First-principles data

| Compound | Symmetry | Method | Formation enthalpy [eV/atom] |
|---|---|---|---|
| Na2B2O3(OH)2 | P2/c | hybrid DFT (HSE06) | -2.0 |
| Bi2I5Cl | Cm | r2SCAN+rVV10 | -0.6 |